{"compound": "In6BAsP2Sb4", "space_group": "Cm", "method": "PBEsol", "mean atomic volume [Å^3/atom]": 27.9}
{"compound": "NaRhS2", "space_group": "R-3m, rhombohedral", "method": "PBEsol", "bulk modulus B0 [GPa]": 72}
{"compound": "Gd2Rh3Al", "space_group": "R-3m, rhombohedral", "method": "PBEsol+DMFT", "largest long-lived d-shell local moment in the paramagnetic state [Bohr magnetons]": 0.032, "maximum short-time (τ = 0) d-shell moment [Bohr magnetons]": 1.185, "quasiparticle mass renormalisation": 1.052}
{"compound": "NbMoCr3C2", "space_group": "Cm, monoclinic", "method": "HSEsol", "remark": "doubtful: the average over energy may be far from the value at the Fermi level itself, and can even change the other way", "density of electronic states g(E) within roughly 0.2 eV on either side of the Fermi level [states/eV per atom]": 0.405}
{"compound": "BaAl2Ti2O8", "space_group": "P-3", "method": "SevenNet-l3i5 (machine-learned potential)", "G_VRH [GPa]": 26.96, "isotropic Young's modulus in the Voigt–Reuss–Hill (VRH) scheme [GPa]": 71.26, "elastic stiffness coefficient c11 [GPa]": 117.7, "elastic stiffness coefficient c12 [GPa]": 54.72, "elastic stiffness coefficient c13 [GPa]": 43.02, "elastic stiffness coefficient c33 [GPa]": 90.32}
{"compound": "MnRu3Ge4", "space_group": "R3, rhombohedral", "method": "PET-OMat-S (machine-learned potential)", "elastic stiffness coefficient c44 [GPa]": 53.87, "isotropic Poisson ratio (VRH)": 0.303, "vL (polycrystal) [km/s]": 5.039, "transverse wave speed cT in a polycrystalline solid [km/s]": 2.679, "Debye temperature from elastic wave velocities [K]": 365.8}
{"compound": "LaInSe2", "space_group": "Pm, monoclinic", "method": "r²SCAN", "theoretical energy gap [eV]": 0.20}
{"compound": "CdGa4P4S", "space_group": "R3m, rhombohedral", "method": "HSE06", "formation energy [eV atom⁻¹]": -0.54}
{"compound": "Fe5Pt4Co", "space_group": "P4/mmm, tetragonal", "method": "r²SCAN", "transverse wave speed cT in a polycrystalline solid [km/s]": 2.547, "Debye temperature from elastic wave velocities [K]": 357.0}
{"compound": "FeNi9Cu2", "space_group": "P4/mmm, tetragonal", "system": "+1.2% uniaxial deformation along [001]", "method": "EAM (force field)", "ΔE vs. the undeformed cell [meV/atom]": 0.583, "uniaxial stress σ (positive in tension) [GPa]": 1.427}
{"compound": "rocksalt gallium telluride", "system": "+0.5% uniaxial deformation along [110]", "method": "PET-OMat-S (machine-learned potential)", "ΔE vs. the undeformed cell [meV/atom]": 0.047, "uniaxial stress σ (positive in tension) [GPa]": 0.136}
{"compound": "VCrB2", "space_group": "Amm2", "system": "+2.25% biaxial strain in the (001) plane", "method": "PBEsol", "mean atomic volume [Å^3/atom]": 8.8}